DFT results

We ran r2SCAN meta-GGA on Ge1 Se4 Sn1 (P222_1) (4 + 4 superlattice) and found that its photon energy at which the absorption coefficient reaches 10 μm⁻¹ is 2.316 eV, its power reflection coefficient at 589 nm is 29.10 %, its 589 nm refractive index is 3.341, its optical extinction coefficient at a wavelength of 589 nm is 0.059, its 193 nm refractive index is 1.905 and its optical extinction coefficient at a wavelength of 193 nm is 1.800. When Hf1 Ti1 V6 (P4mm) (1 + 1 superlattice) is calculated with HSE06 hybrid DFT, the cell volume per atom is 15 Å³ per atom. When Ag1 Lu1 Te2 (P-3m1) is calculated with r2SCAN meta-GGA, the cell volume per atom is 28 Å³ per atom. When Ba1 Ca1 Cu1 Li1 O4 (Pmm2) (2 + 2 superlattice) is calculated with r2SCAN meta-GGA, the hole effective mass (harmonic mean over directions) is 1.133 m_0.